## Cu4 Ga1 Pt1(10-10) surface (space group P-3m1), t_film = 7.2 Å
AM05 results
average DOS within approximately ±0.2 eV of the Fermi level: 0.382 states/eV per atom